Calculated properties

spin-polarised G0W0 from HSE06 run on vanadium antimonate (VSbO4) (I41md, #109), start: HSE06 finished: margin from the conduction edge up to the lowest empty d level by G0W0 from HSE06 = 1.14 eV
spin-polarised G0W0 from HSE06 run on cubic perovskite AgNiF3 (Pm-3m, #221), start: HSE06 finished: margin from the conduction edge up to the lowest empty d level by G0W0 from HSE06 = 3.43 eV
spin-polarised G0W0 from HSE06 run on sodium iron trifluoride (NaFeF3) (Cmcm, #63) finished: margin from the conduction edge up to the lowest empty d level by G0W0 from HSE06 = 1.36 eV
spin-polarised G0W0 from HSE06 run on ZnMn2OF4 (Imm2, #44), start: HSE06 finished: margin from the conduction edge up to the lowest empty d level by G0W0 from HSE06 = 3.01 eV